Formula & Space group & System & Theory & Remark & Result \\
\hline
platinum (Pt) & Fm-3m & B-steps, running along a close-packed direction with triangular microfacets, on the (111) surface, no reconstruction, monolayer-high & r2SCAN+rVV10 on rescaled PBEsol geometries & not checked against measurements; run without spin, though a magnetic state lies lower; fitted to a few narrow terraces & step-step repulsion coefficient A (in an energy per length of A/w² for terraces of width w) 1944 meV Å \\
Cl at the Σ9 (221)[1-10] symmetric tilt grain boundary in bcc W & - & one solute atom per 0.90 nm² & RPBE & the same calculation in r2SCAN missed its lab check & segregation energy from a substitutional site in bulk W (negative if bound) (most stable site) -3.08 eV \\
HfSiO4 & I41/amd & B on Si's site next to Si on Hf's site, charge 0, spin 1/2, about C1 symmetry, nucleus: B with 3 O at 1.38 to 1.39 Å, part of the defect, 3.07 Å from the atom with the most spin & PBEsol on HSE06 geometries & a lower, rearranged state exists & isotropic ¹¹B hyperfine coupling a -0.09 MHz; axial ¹¹B hyperfine coupling b (A∥ = a + 2b) 0.62 MHz; quadrupole coupling eQVzz/h of ¹¹B 3.12 MHz; net spin on the atom (in its Voronoi cell) 0.001 electrons \\
initially clean Cu(111) with 18.2 O atoms added per nm² & - & recoil ejection of O from the surface, oxygen at the very top of the slab, attached through 3 O–Cu bonds, recoiling perpendicularly outward, 0 K, 0.66 nm² cell & r²SCAN & - & mean length of its O-Cu bonds to the surface (before the kick) 1.82 Å; Bader charge of the kicked O (before the kick) -1.06 e; mean Bader charge of the Cu bonded to it (before the kick) 0.69 e \\
reaction Ni(CH2CHCH2)(Cp)* → Ni(CH2CHCH2)* + (Cp)* on Al/Ni-terminated NiAl(110) precovered with 12.8 Al per nm² & - & cell cross-section 0.94 nm^2 & optB88-vdW//rev-vdW-DF2 & the same calculation in rev-vdW-DF2 missed its lab check on clean surfaces' barriers; the barrier may be far too high, as the path may not begin at the reactant's lowest pose; the saddle has no imaginary mode on a rigid slab; DFT didn't follow the whole path & energy of the transition state relative to the gas-phase reactant -1.01 eV \\
monoclinic HfO2 & P21/c & In on Hf's site next to a vacancy of O, in its lowest form at each charge & r²SCAN & not checked against measurements & lowest principal value of the elastic dipole (positive if it expands the crystal) (charge -1, Fermi level at the valence band top) 0.0 eV; middle principal value of the elastic dipole (positive if it expands the crystal) (charge -1, Fermi level at the valence band top) 1.4 eV; highest principal value of the elastic dipole (positive if it expands the crystal) (charge -1, Fermi level at the valence band top) 3.1 eV \\
Ga diffusing along the Σ11 (113)[1-10] STGB of fcc Ir & - & - & GGA-PBEsol & the same calculation in r2SCAN missed its lab check & activation energy including any defect formation (along [1-10]) 2.85 eV; activation energy including any defect formation (along [33-2]) 4.03 eV; activation energy in the easiest direction minus the bulk's -1.44 eV; activation energy in the easiest direction minus the bulk's, plus the segregation energy -1.80 eV \\
cleavage of CNH* into NH* and C* on Al/Cu-terminated θ-CuAl2(101) & - & - & rev-vdW-DF2 & this method missed its lab check & activation barrier from the adsorbed reactant 0.95 eV \\
Ge(100)-(2×1), with one H on each dimer atom & - & reaction Ge-H* + Zr(NMe2)4 → Ge-NMe2* + ZrH(NMe2)3 (ligand's swap with surface hydrogen), 1.28 nm² cell & HSE06-D3(BJ)//r2SCAN+rVV10 & not checked against measurements & activation barrier (from the adsorbed state) 0.73 eV; transition-state energy (relative to the separated reactants) -0.13 eV; reverse barrier (from the adsorbed products) 0.39 eV; overall barrier (largest rise from any state to a later one, desorption included) 1.62 eV \\
polar orthorhombic (Pca21) HfO2 with Y on 3.12% of the cation sites and H on 1.56% of the anion sites & - & stress-free, one quasi-random Hf31YO63H cell, single domain, axis 1 the long one and 3 along the polarization as counted from fluorite & r2SCAN+rVV10 & not checked against measurements & piezoelectric constant e33 -1.37 C/m²; piezoelectric constant e31 -1.50 C/m²; piezoelectric constant e32 -1.42 C/m²; piezoelectric constant e15 -0.21 C/m²; piezoelectric constant e24 0.61 C/m² \\
C interstitial near the amorphous SiO2/amorphous InGaZnO4 interface & - & in a-InGaZnO4, 1.4 Å from interface 2, nearest neighbours 1 Ga + 2 O (q = +2) and 2 O + 1 Zn (q = 0) & r²SCAN & one site in one model; the glass itself may hold the carrier; includes a wider rearrangement of the stack; the defect moves or rebonds away from this site; not converged with the cell's size; the same calculation in HSE06 missed its lab check & transition level above valence band of amorphous InGaZnO4 (+2/0) 1.34 eV \\
parallel-plate capacitor of wurtzite-type Al0.67Sc0.33N(0001) with both Mo(110) plates grounded & - & 8 cation planes thick, ordered alloy with zigzag chains of the rarer cation, bcc Mo strained to fit the film, single domain, with 1/3 F added for each outermost cation at its top interface, polarized away from the top interface & LDA on r2SCAN+rVV10 geometries & the same calculation in HSE06 missed its lab check; an interface reacted & electron barrier (interface that the polarization points away from) 0.82 eV; electron barrier (interface that the polarization points toward) 1.07 eV; hole barrier (interface that the polarization points away from) 1.90 eV; hole barrier (interface that the polarization points toward) 1.64 eV \\
amorphous indium gallium zinc oxide with an atomic ratio of In:Ga:Zn = 4:2:3 & - & O atom (bonded to 1 In and 2 Ga; 3.34 Å from the defect) at an O vacancy holding one H (charge -1; as H on metal; the missing O was bonded to 2 In and 2 Zn; nearest metals In at 1.7 Å, In at 2.1 Å, Zn at 2.3 Å, Zn at 2.3 Å and In at 3.2 Å) & r²SCAN & such values missed their lab check; a learned potential made the glass; metals trap two of the electrons, and in HSE06 such forms are almost never as stable as charge +1 & quadrupole coupling C_Q of ¹⁷O 5.02 MHz; field-gradient asymmetry η 0.28 \\
a-GaZnO (Ga:Zn = 5:1) & - & O atom (bonded to 2 Ga and 1 Zn; 3.85 Å from the defect) at interstitial H (charge +1; as a hydroxyl; nearest metals Ga at 2.3 Å, Zn at 2.4 Å, Zn at 2.8 Å, Ga at 3.0 Å and Ga at 3.3 Å) & r²SCAN & not checked against measurements; a learned potential made the glass; without the cell's charged background, about 0.2 eV higher per unit of positive charge; with the core hole its sign may differ & initial-state O 1s binding-energy shift (relative to its element's mean in the defect-free film) 0.03 eV; initial-state O 1s binding-energy shift (relative to the same atom without the defect) 0.50 eV \\
amorphous indium gallium zinc oxide with an atomic ratio of In:Ga:Zn = 1:1:4 & - & In atom (bonded to 4 O at 2.01 to 2.17 Å), no defects, quench #6 & r²SCAN & such values missed their lab check, which had only other elements; a learned potential made the glass & quadrupole coupling C_Q of ¹¹⁵In 280 MHz; field-gradient asymmetry η 0.42 \\
TiO2 (anatase, 16 f.u.) with Ti partially replaced by 2 Y and 1 Mo & - & lowest-energy config. found, stress σ = 0, s.g. P1, ideal anatase axes a ≤ b & GGA-PBEsol & the same calculation in r2SCAN+rVV10 missed its lab check; the cell is polar, so this may be a frozen ferroelectric's response & soft-mode frequency along a 243 cm-1; soft-mode frequency along b 241 cm-1; soft-mode frequency along c 299 cm-1; soft-mode share of the ionic permittivity along a 0.22; soft-mode share of the ionic permittivity along b 0.46; soft-mode share of the ionic permittivity along c 0.14 \\
clean GaN(0001)-(2×2) surface with Ga adatoms & - & neutral Y atom on Ga's site, periodic surface cell, 1.05 nm² & r2SCAN+rVV10 & this method missed its lab check; includes a rearrangement of the surface; the dopant has lost some of that site's bonds & segregation energy from the fifth atomic layer to an adatom's place (negative if favourable) 1.62 eV \\
splitting of surface-bound CH3OH into surface-bound CH3O and H on the molybdenum (321) surface already carrying 2.4 cyclopentadienyl ligands per square nanometer & - & cell cross-section 1.67 nm^2 & rev-vdW-DF2 & not checked against measurements; the layer has a lower arrangement that the search missed & reaction energy (each species adsorbed separately) -1.69 eV \\
an extra Sb atom in amorphous La2O3 & - & charge 0, mean over cells' lowest sites & r2SCAN+rVV10 on r2SCAN geometries & not checked against measurements; a learned potential made the glass; the glass settled further in some cells & solution energy (against bulk Sb) 0.42 eV; solution energy (against a free Sb atom) -2.37 eV \\
gallium monophosphide (GaP) & - & S(P)-v(Ga) associate, charge 0, spin 1, about C3v symmetry, nucleus: Ga with 4 P at 2.36 Å, 4.59 Å from the atom with the most spin, mean of 6 alike & DD-PBE0 on HSE06 geometries & - & net spin on the atom (in its Voronoi cell) -0.001 electrons \\
molybdenum monophosphide (MoP) & P-6m2 & Pd diffusing by the vacancy mechanism, substituting for Mo, as a complex with a vacant Mo site & r²SCAN & a structure wasn't relaxed in its final electronic state & Bader charge of Pd (at the transition state) -0.02 e; magnetic moment of Pd (at the transition state) 0 μB; relaxation volume (at the transition state) 6.8 Å³; shortest Pd-P distance (at the transition state) 2.46 Å; shortest Pd-Mo distance (at the transition state) 3.18 Å \\
Hf at the Mo/α-Al2O3 coincidence phase boundary, (110) plane of Mo against the Al-terminated (0001) plane of α-Al2O3 & - & interfacial solute density of one atom per 0.77 nm², 11:4 surface cells in coincidence at 7.1°, Al2O3 side strained by 2.4% and -3.9% & r²SCAN & not checked against measurements; an idealized interface, with no sites tried inside the Al2O3; the cell's two interfaces act on each other across the thin layer & free-surface segregation energy from a substitutional site in bulk Mo (negative if bound) (solute on the Mo fracture surface) -0.80 eV \\
a-InZnO (In:Zn = 5:1) & - & Zn atom (bonded to 4 O; 3.61 Å from the defect) at interstitial H (charge -1; as H on metal; nearest metals In at 1.7 Å, In at 1.8 Å, In at 2.7 Å, Zn at 3.4 Å and Zn at 3.6 Å) & r²SCAN & such values missed their lab check; a learned potential made the glass; usually not the lowest form at this charge & quadrupole coupling C_Q of ⁶⁷Zn 30.1 MHz; field-gradient asymmetry η 0.71 \\
a single Ti adatom on Ru(0001) under 3% of biaxial tension & - & - & transition-state theory on RPBE with r2SCAN+rVV10's prefactor & not checked against measurements & rate per path of hopping in the easiest direction (25 °C) 6.2e+06 s⁻¹; rate per path of hopping in the easiest direction (100 °C) 9.6e+07 s⁻¹; rate per path of hopping in the easiest direction (250 °C) 2.2e+09 s⁻¹; rate per path of hopping in the easiest direction (400 °C) 1.2e+10 s⁻¹ \\